Simulation summary

CSi<sub>3</sub> (No. 115), +0.75% [100]/[001] shear strain | GFN1-xTB (tight binding) | near-Fermi-level density of states (DOS, window half-width ≈ 0.2 eV): 0.102 states/eV per atom | energy relative to the unstrained structure: 0.278 meV per atom | shear stress τ: 0.670 GPa
Fe<sub>4</sub>Co<sub>3</sub>Ni (No. 229), +2% uniaxial deformation along [111], cell otherwise fixed | PBE | near-Fermi-level density of states (DOS, window half-width ≈ 0.2 eV): 1.059 states/eV per atom | spin polarisation in the vicinity of the Fermi level: -71.81 % | largest local spin magnetic moment μ<sub>spin</sub>: 2.781 μB | energy relative to the unstrained structure: 4.223 meV per atom | uniaxial stress σ (positive in tension): 6.095 GPa
CaLaTi<sub>2</sub>O<sub>6</sub> (No. 225), pressure: 6 GPa | PBE | near-Fermi-level density of states (DOS, window half-width ≈ 0.2 eV): 0.253 states/eV per atom
ordered Ta<sub>0.5</sub>Nb<sub>0.5</sub>N (No. 12), (001) plane strained biaxially by -3% | PBEsol | near-Fermi-level density of states (DOS, window half-width ≈ 0.2 eV): 0.178 states/eV per atom | energy relative to the unstrained structure: 46.20 meV per atom | average in-plane normal stress (+ tensile, − compressive): -24.30 GPa
Ba2HfRuO6 (P4/mmm), +1.6% biaxial strain in the (001) plane | LDA (remark: not the ground state) | near-Fermi-level density of states (DOS, window half-width ≈ 0.2 eV): 0.521 states/eV per atom | largest local spin magnetic moment μ<sub>spin</sub>: 0.002 μB
ordered Sn<sub>0.375</sub>Ge<sub>0.625</sub> (No. 25) | PBEsol | near-Fermi-level density of states (DOS, window half-width ≈ 0.2 eV): 0.079 states/eV per atom
NbMo (No. 65) | PBEsol | near-Fermi-level density of states (DOS, window half-width ≈ 0.2 eV): 0.606 states/eV per atom | mean carrier speed at the Fermi energy: 7.884 10⁵ m/s
α-moly disilicide (No. 139), (110) plane strained biaxially by -0.75% | PBE | near-Fermi-level density of states (DOS, window half-width ≈ 0.2 eV): 0.084 states/eV per atom | energy relative to the unstrained structure: 2.662 meV per atom | average in-plane normal stress (+ tensile, − compressive): -4.143 GPa
B2 lithium auride, (111) plane strained biaxially by +2% | PBE | near-Fermi-level density of states (DOS, window half-width ≈ 0.2 eV): 0.235 states/eV per atom | mean carrier speed at the Fermi energy: 11.15 10⁵ m/s
MoReS<sub>4</sub>, nanosheet, biaxial strain ε<sub>∥</sub> = +2% | LDA | near-Fermi-level density of states (DOS, window half-width ≈ 0.2 eV): 0.544 states/eV per atom | energy relative to the unstrained structure: 8.263 meV per atom | average in-plane stress σ<sub>2D</sub> (+ tensile, − compressive): 2.055 N/m
Re<sub>3</sub>N (No. 187) | PBE | near-Fermi-level density of states (DOS, window half-width ≈ 0.2 eV): 0.441 states/eV per atom | mean carrier speed at the Fermi energy: 6.033 10⁵ m/s
Li2RhAl (F-43m), +1.2% uniaxial strain along [110] | PBE | near-Fermi-level density of states (DOS, window half-width ≈ 0.2 eV): 0.335 states/eV per atom | mean carrier speed at the Fermi energy: 7.753 10⁵ m/s
GaGe (I-4m2), on the lattice of SnGe | r2SCAN | near-Fermi-level density of states (DOS, window half-width ≈ 0.2 eV): 0.552 states/eV per atom
CuGe2SnTe5 (P3m1) | optB88-vdW | near-Fermi-level density of states (DOS, window half-width ≈ 0.2 eV): 0.710 states/eV per atom
GeSi<sub>2</sub>C<sub>2</sub> (No. 160) | rev-vdW-DF2 | near-Fermi-level density of states (DOS, window half-width ≈ 0.2 eV): 0.116 states/eV per atom
FeCo<sub>2</sub>Pt (No. 12) | PBEsol | near-Fermi-level density of states (DOS, window half-width ≈ 0.2 eV): 1.235 states/eV per atom | mean carrier speed at the Fermi energy: 2.561 10⁵ m/s | spin polarisation in the vicinity of the Fermi level: -73.88 % | largest local spin magnetic moment μ<sub>spin</sub>: 2.703 μB
SbTe<sub>3</sub> (No. 160), lattice parameters set to BiTe<sub>3</sub> values | PBEsol | near-Fermi-level density of states (DOS, window half-width ≈ 0.2 eV): 0.677 states/eV per atom
BaPtSb (No. 187) | LAK | near-Fermi-level density of states (DOS, window half-width ≈ 0.2 eV): 0.614 states/eV per atom
Y<sub>3</sub>ScCu<sub>4</sub> (No. 229) | PBEsol | near-Fermi-level density of states (DOS, window half-width ≈ 0.2 eV): 0.636 states/eV per atom
Si<sub>2</sub>CGe (No. 31), under biaxial strain of -2.25% in the (001) plane, other dimensions fixed | LDA | near-Fermi-level density of states (DOS, window half-width ≈ 0.2 eV): 0.132 states/eV per atom
cobalt metal (No. 227) | LDA (remark: doubtful) | near-Fermi-level density of states (DOS, window half-width ≈ 0.2 eV): 1.565 states/eV per atom | spin polarisation in the vicinity of the Fermi level: -58.90 %
Ta<sub>2</sub>Cu (No. 123) | PBEsol | near-Fermi-level density of states (DOS, window half-width ≈ 0.2 eV): 0.639 states/eV per atom | mean carrier speed at the Fermi energy: 4.401 10⁵ m/s
ZnSiN2 (P-6m2), on the lattice of ZnGeN2 | LDA (remark: doubtful: it relaxed to a cell whose proportions differ from the given one's by over 8%) | near-Fermi-level density of states (DOS, window half-width ≈ 0.2 eV): 0.389 states/eV per atom
argentic oxide (No. 131), (001) plane strained biaxially by +0.75% | LDA | near-Fermi-level density of states (DOS, window half-width ≈ 0.2 eV): 0.434 states/eV per atom | mean carrier speed at the Fermi energy: 3.663 10⁵ m/s | energy relative to the unstrained structure: 0.381 meV per atom | average in-plane normal stress (+ tensile, − compressive): 0.748 GPa